| Compound | Symmetry | Case | Functional | Remark | Result |
|---|---|---|---|---|---|
| BaGeOsO6 | P312 | - | DFT (PBEsol) | without LO-TO splitting | highest zone-center phonon 742 cm⁻¹ |
| Ba2MgSbO6 | Fm-3m | - | hybrid DFT (HSE06) | - | density of states within about 0.4 eV of the Fermi level 0.557 states/eV per atom |
| Y5PtS4 | I4/mmm | (100) surface, 7.8 Å film | SevenNet-l3i5 (machine-learned potential) | - | surface energy 0.9 J/m² |
| LuNbO4 | C2/m | - | CHGNet 0.3.0+D3(BJ) (machine-learned potential) | - | volume 15 Å³ per atom |
| Mg8Ru3RhIr2Au2 | Pm | - | PET-OMAD-S (machine-learned potential) | - | formation energy -0.2 eV per atom |
| ordered HgSe0.5Te0.5 (110) | I-42d | 6.7 Å film | DFT-LDA | - | electron affinity 4.7 eV |
| CrN | I4/mmm | lead incorporated on the chromium sublattice, 1 in 16 | r²SCAN+rVV10 | doubtful: it includes the strain energy of another functional's geometry | substitution energy 6.5 eV |
| Nb3Se4 | P63/m | phosphorus incorporated on the selenium sublattice (6-fold site), 1 in 24 | PET-OMat-S (machine-learned potential) | - | substitution energy -0.1 eV |
| HgTeO3 | P-1 | cadmium incorporated on the mercury sublattice (5-fold site), 1 in 8 | hybrid DFT (HSE06) | - | lattice constant a 6.303 Å; lattice constant b 7.486 Å; lattice constant c 7.709 Å; mean distance from the doped site to its 5 nearest neighbours 2.287 Å; change in volume per atom -0.661 % |
| Al2SnTe | I-42d | - | hybrid DFT (HSE06) | - | theoretical band gap 1.7 eV |
| ScMnGe (001) | P4/nmm | 20.2 Å film | DFT (r2SCAN) | doubtful | surface energy 1.0 J/m² |
| Tl2TiO3 (100) | Pnma | 18.9 Å film | hybrid DFT (HSE06) | doubtful: the cells may differ in a second way, such as a distortion that only some of them made, so their differences needn't come from the stated change | theoretical band gap 3.1 eV |